Calculated properties

r2SCAN meta-GGA predicts that a N_C center in cubic diamond (carbon) (charge state q = 0, spin S = 1/2) has an off-centre shift of nitrogen relative to the lattice site of 0.23 Å.
r2SCAN meta-GGA predicts that a N_O center in rutile germanium dioxide (charge state q = 0, spin S = 1/2) has an off-centre shift of nitrogen relative to the lattice site of 0.02 Å.
r2SCAN meta-GGA predicts that a N_O center in indium gallium zinc oxide (R3m) (neutral defect on the Ga3Zn1-coordinated oxygen site of the ordered structure, 1 unpaired spin) has an off-centre shift of nitrogen relative to the lattice site of 0.02 Å.
r2SCAN meta-GGA predicts that a N_O center in corundum-type gallium oxide (charge state -1) has an off-centre shift of nitrogen relative to the lattice site of 0.05 Å.
r2SCAN meta-GGA predicts that a N_Si center in silicon-I (charge state 0, 1 unpaired spin, N displaced from the lattice site) has an off-centre shift of nitrogen relative to the lattice site of 0.59 Å.
r2SCAN meta-GGA gives a N_O center in B4 zinc oxide (charge state -1) an off-centre shift of nitrogen relative to the lattice site of 0.01 Å.